formula, case, functional, remark, result
a-Si3N4 surface bearing 4.3 NH2 groups and 4.3 NH groups per nm², "reaction [C9H21NO3Si]H* + HfCl4 → [C9H21NO3Si]HfCl3* + HCl at a full inhibitor layer of (3-aminopropyl)triethoxysilane (bound by APTES → SiC9H22NO3* + H*; 1.7 per nm²), 1.16 nm² cell", HSE06-D3(BJ)//r2SCAN+rVV10, "not checked against measurements; from a constrained structure, not a true saddle; its edge-sharing tetrahedra may be unusually reactive; one patch of a glass that a learned potential made; the products lie above the transition state; the reference layer relaxed to a lower form; the slab has a lower form", transition-state energy (relative to the separated reactants) -0.32 eV
"Cu2O(100) with 5.6 bridging OH per nm² (a model of copper's native oxide), carrying the product of Mo(cht)(CO)3 → Mo(cht)(CO)2* + CO", "reaction Mo(cht)(CO)2* + H2 → MoH(CO)2(cht·H)*, 1.43 nm² cell, gas at 10 Pa", transition-state theory on r2SCAN+rVV10, not checked against measurements; the reference surface relaxed to a lower form; with estimated vibrations, log10 of the prefactor of the reaction from the adsorbed state in s⁻¹ (250 °C) 11.6; log10 of the rate constant of the reaction from the adsorbed state in s⁻¹ (250 °C) 0.6
clean TiN(100), "reaction [C6H6N]* + CCTBA → [C6H6N]Co2(CO)5(C6H10)* + CO (CCTBA = dicobalt hexacarbonyl tert-butylacetylene) at a full inhibitor layer of aniline (bound by aniline → C6H6N* + ½ H2; 4.5 per nm²), 1.78 nm² cell, gas at 10 Pa", transition-state theory on r2SCAN+rVV10, "not checked against measurements; from a constrained structure, not a true saddle; the final products' energy is unknown; with estimated vibrations", "log10 of the net rate per site in s⁻¹, ignoring competing reactions (150 °C) -64.9; log10 of the net rate per site in s⁻¹, ignoring competing reactions (250 °C) -52.9; log10 of the net rate per site in s⁻¹, ignoring competing reactions (350 °C) -44.8"
bare Mo(110), "reaction C8H17S* → C8H17* + S* at a full inhibitor layer of 1-octanethiol (bound by OctSH → C8H17S* + ½ H2; 5.9 per nm²), 1.54 nm² cell", transition-state theory on rev-vdW-DF2//r2SCAN+rVV10, r2SCAN+rVV10 missed its lab check on layers' densities and losses; with estimated vibrations, "Arrhenius activation energy of the forward reaction (250 °C) 0.65 eV; log10 of the rate constant of the forward reaction in s⁻¹ (250 °C) 7.1; log10 of the forward rate per site in s⁻¹, ignoring the reverse reaction (250 °C) 7.1"
amorphous Al2O3 with 7.2 OH per nm², "reaction O-[C5H10F3Si]* + MoCl5 → O-MoCl4* + [C5H10F3Si]Cl at a full inhibitor layer of (dimethylamino)dimethyl(3,3,3-trifluoropropyl)silane (bound by SiMe2(C2H4CF3)(NMe2) + H* → SiC5H10F3* + C2H7N; 1.8 per nm²), 1.11 nm² cell", rev-vdW-DF2//r2SCAN+rVV10, not checked against measurements; a higher saddle may lie on the way; an unconfirmed saddle; one patch of a glass that a learned potential made; other bonds change too; the slab has a lower form, transition-state energy (relative to the separated reactants) 0.51 eV; activation barrier (from the adsorbed state) 1.05 eV
clean (110) surface of tungsten, "reaction MoO2Cl2 → MoOCl2* + O* at a full inhibitor layer of butanethiol (bound by BuSH → C4H9S* + ½ H2; 6.1 per nm²), 1.48 nm² cell", r2SCAN+rVV10, "the inhibitors move aside, over an unknown barrier", reacting Mo-O distance at the transition state 2.24 Å; reacting Mo-W distance at the transition state 2.46 Å; reacting O-W distance at the transition state 2.02 Å
"amorphous MoO3 slab with 4.1 OH per nm², standing in for the native oxide on Mo, on which O-H* + MoO2Br2 → O-MoO2Br* + HBr has taken place", "H2 adsorbed, 1.46 nm² cell", transition-state theory on rev-vdW-DF2//r2SCAN+rVV10, not checked against measurements; one patch of a glass that a learned potential made; the precursor's own reaction is doubtful, log10 of the rate constant of molecular desorption in s⁻¹ (150 °C) 12.3; log10 of the rate constant of molecular desorption in s⁻¹ (250 °C) 12.3; log10 of the rate constant of molecular desorption in s⁻¹ (350 °C) 12.3; log10 of the rate constant of molecular desorption in s⁻¹ (450 °C) 12.2
a-SiO2 with a surface OH coverage of 4.1 per nm², "HfCl4 adsorbed on a full inhibitor layer of benzoic acid (bound by PhCOOH + OH* → C7H5O2* + H2O; 3.4 per nm²), 1.45 nm² cell, gas at 10 Pa", transition-state theory on ωB97M-V//r2SCAN+rVV10, not checked against measurements; one patch of a glass that a learned potential made; the slab has a lower form; with estimated vibrations, "log10 of the equilibrium fractional coverage by the intact molecule, ignoring reactions (250 °C) -3.0"
"bare cubic TaN(100), distorted", "reaction HfCl4 → HfCl3* + Cl* at a full inhibitor layer of (dimethylamino)trimethylsilane (bound by SiMe3(NMe2) → SiC5H14N* + ½ H2; 1.9 per nm²), less one molecule per cell,, 1.54 nm² cell", optB88-vdW//r2SCAN+rVV10, not checked against measurements; its electronic state is in doubt; the ideal slab's distortion is peculiar to this cell, transition-state energy (relative to the separated reactants) -2.45 eV; activation barrier (from the adsorbed state) 0.51 eV; reaction energy (from the separated reactants to the adsorbed products) -2.98 eV
clean (111) surface of copper, "reaction Hf(NMe2)4 → C8H23HfN4* + H* (by C-H scission; Hf(NMe2)4 = tetrakis(dimethylamido)hafnium) at a full inhibitor layer of octylphosphonic acid (bound by OctPO3H2 → PC8H18O3* + ½ H2; 5.4 per nm²), 1.48 nm² cell, gas at 10 Pa", transition-state theory on r2SCAN+rVV10, "not checked against measurements; a structure isn't fully relaxed; a surface atom is drawn up, over an unknown barrier; from a constrained structure, not a true saddle; its electronic state is in doubt; the inhibitors move aside, over an unknown barrier; with estimated vibrations", log10 of the prefactor of the reaction from the adsorbed state in s⁻¹ (250 °C) 9.9; log10 of the rate constant of the reaction from the adsorbed state in s⁻¹ (250 °C) -43.5
"Si0.5Ge0.5(100)-(2×1), with one H on each dimer atom", "reaction Ge-H* + B2H6 → Ge-B2H5* + H2, 1.22 nm² cell, gas at 10 Pa", transition-state theory on rev-vdW-DF2//r2SCAN+rVV10, this method missed its lab check on sticking probabilities; one random arrangement of the alloy; other bonds change too, "log10 of the net rate per site in s⁻¹, ignoring competing reactions (150 °C) -10.6; log10 of the net rate per site in s⁻¹, ignoring competing reactions (250 °C) -8.2; log10 of the net rate per site in s⁻¹, ignoring competing reactions (350 °C) -6.5; log10 of the net rate per site in s⁻¹, ignoring competing reactions (450 °C) -5.2"
a-HfO2 with a surface OH coverage of 6.7 per nm², "reaction [C4H9S]* + HfCpCl3 → Cl* + [C4H9S]Hf(C5H5)Cl2 (HfCpCl3 = trichloro(cyclopentadienyl)hafnium) at a full inhibitor layer of butanethiol (bound by BuSH + OH* → C4H9S* + H2O; 3.3 per nm²), less one molecule per cell,, 1.19 nm² cell, gas at 10 Pa", transition-state theory on HSE06-D3(BJ)//r2SCAN+rVV10, not checked against measurements; an unconfirmed saddle; one patch of a glass that a learned potential made; with estimated vibrations, "log10 of the net rate per site in s⁻¹, ignoring competing reactions (150 °C) -9.3; log10 of the net rate per site in s⁻¹, ignoring competing reactions (250 °C) -3.8; log10 of the net rate per site in s⁻¹, ignoring competing reactions (350 °C) -0.8"
"Ru(0001), with a full layer of H in fcc hollows", "RuO4 adsorbed, 1.01 nm² cell", optB88-vdW//r2SCAN+rVV10, "not checked against measurements; a lower, reacted state exists; includes a rearrangement of the surface", molecular adsorption energy (negative if bound) -0.80 eV
"Si(100)-(2×1), with one H on each dimer atom, carrying the product of Ru(PhEt)(Et-chd) → Ru(PhEt)* + Et-chd", "reaction RuH(PhEt)* + H2 → RuH2(PhEt·H)*, 1.18 nm² cell", optB88-vdW//r2SCAN+rVV10, not checked against measurements; the path runs on past a lower product; the precursor's own reaction is doubtful, reaction energy (from the separated reactants to the adsorbed products) 1.14 eV
hydroxylated (0001) surface of hexagonal La2O3 with 10.0 OH groups per nm², "reaction MoCl5 → MoCl4* + Cl* at a full inhibitor layer of aniline (bound by aniline + OH* → C6H6N* + H2O; 3.3 per nm²), less one molecule per cell,, 1.20 nm² cell, gas at 10 Pa", transition-state theory on r2SCAN+rVV10, "not checked against measurements; a surface atom is drawn up, over an unknown barrier; from a constrained structure, not a true saddle; other bonds change too; the slab has a lower form; the surface has many forms, and lower ones may exist; with estimated vibrations", log10 of the reaction probability per collision (400 °C) 0.0
native-oxide model for ruthenium consisting of a disordered RuO2 layer on Ru(0001) with 3.8 OH per square nanometre, "reaction O-H* + RuCp2 → O-Ru(C5H5)* + CpH (RuCp2 = bis(cyclopentadienyl)ruthenium), 1.57 nm² cell", r2SCAN+rVV10, one patch of a glass that a learned potential made, zero-point correction to the transition-state energy (relative to the separated reactants) -0.13 eV